DFT results

gas-phase reaction TaCl4(iPr-amd) → TaCl4 + iPr-amd, iPr-amd: N,N'-diisopropylacetamidinato | PBE0-D3(BJ) | shortest Ta–N bond distance to the departing ligand in the reactant 2.115 Å | longest Ta-N bond length to the leaving ligand in the reactant 2.136 Å | summed Wiberg-Mayer bond order to the departing ligand 1.24 | q_Bader(LG), reactant (LG = leaving group) -0.39 e | electronic dissociation energy to frozen fragments 541 kJ/mol